Calculated properties

The etch step (*O)2Si(OH)2 + COF2(g) → (*O)2SiF(OH) + COF(OH)(g) (COF2 replacing OH) on hydroxylated α-quartz SiO<sub>2</sub>(0001) with 9.7 geminal silanols per nm² (1.44 nm² supercell) was studied in r²SCAN+rVV10, where its Bader charge on the reacting Si atom in the transition state equals 3.35 e, its Bader charge on the reacting O atom in the transition state equals -1.31 e, its Bader charge on the reacting C atom in the transition state equals 2.33 e and its Bader charge on the reacting F atom in the transition state equals -0.68 e.